First-principles data

When Cs3Sb2Br9 (P-3m1) is calculated with r²SCAN+rVV10, the total magnetic moment per atom is 0.00 Bohr magnetons per atom. When Cu2BeSiO4 (C222) is calculated with DFT-r2SCAN, the total magnetic moment per atom is 0.00 Bohr magnetons per atom. When RbBr5 (P63/mmc) is calculated with r²SCAN+rVV10, the total magnetic moment per atom is 0.00 Bohr magnetons per atom. We ran DFT-r2SCAN on TaW2Tc (F-43m) and found that its total magnetic moment per atom is 0.00 Bohr magnetons per atom. We ran r²SCAN+rVV10 on Mg2Ga2Se2S3 (P-3m1) and found that its total magnetic moment per atom is 0.00 Bohr magnetons per atom. When Tl2CaSe2 (R-3m) is calculated with r²SCAN+rVV10, the total magnetic moment per atom is 0.00 Bohr magnetons per atom. We ran r²SCAN+U on Li3FeF6 (Fm-3m) and found that its total magnetic moment per atom is 0.00 Bohr magnetons per atom. We ran DFT-r2SCAN on the potassium platinum nitride KPt2N (P4/mmm) and found that its total magnetic moment per atom is 0.00 Bohr magnetons per atom. When the gallium aluminum vanadium oxide GaAlV2O8 (Cm) is calculated with DFT-r2SCAN, the total magnetic moment per atom is 0.00 Bohr magnetons per atom. We ran r²SCAN+rVV10 on BaGaPbH (P3m1) and found that its total magnetic moment per atom is 0.00 Bohr magnetons per atom. When Pb(SCN)2 (C2/c) is calculated with DFT-r2SCAN, the total magnetic moment per atom is 0.00 Bohr magnetons per atom. We ran DFT-r2SCAN on the barium zirconium nitride BaZrN2 (R-3m) and found that its total magnetic moment per atom is 0.00 Bohr magnetons per atom. When TiNb2Cd (Cmm2) is calculated with r²SCAN+rVV10 (remark: the magnetic order is undecided), the total magnetic moment per atom is 0.00 Bohr magnetons per atom. When the lithium iridium antimonide Li2IrSb (F-43m) is calculated with DFT-r2SCAN, the total magnetic moment per atom is 0.00 Bohr magnetons per atom. We ran DFT-r2SCAN on the lithium beryllium silicide Li3Be4Si4 (I4/mmm) and found that its total magnetic moment per atom is 0.00 Bohr magnetons per atom. When the rubidium rhodium arsenide RbRhAs (P4/nmm) is calculated with r²SCAN+rVV10, the total magnetic moment per atom is 0.00 Bohr magnetons per atom. We ran DFT-r2SCAN on the tantalum nickel hydride TaNiH (Cmc21) and found that its total magnetic moment per atom is 0.00 Bohr magnetons per atom. When Cs2Pb3 (R-3) is calculated with r²SCAN+rVV10, the total magnetic moment per atom is 0.00 Bohr magnetons per atom. We ran r²SCAN+rVV10 on Hf2TiSiO8 (I-4) and found that its total magnetic moment per atom is 0.00 Bohr magnetons per atom. We ran DFT-r2SCAN on ordered InTe0.5Se0.5 (R3m) and found that its total magnetic moment per atom is 0.00 Bohr magnetons per atom. We ran DFT-r2SCAN on LiCa2SiN3 (C2/m) and found that its total magnetic moment per atom is 0.00 Bohr magnetons per atom. When TeSeO4 (Cmc21) is calculated with r²SCAN+rVV10, the total magnetic moment per atom is 0.00 Bohr magnetons per atom. When the lanthanum rhodium germanide LaRh2Ge2 (I4/mmm) is calculated with DFT-r2SCAN, the total magnetic moment per atom is 0.00 Bohr magnetons per atom. When TbPd2PtSi (P4mm) is calculated with DFT-r2SCAN (remark: 4f moments left out), the total magnetic moment per atom is 0.00 Bohr magnetons per atom.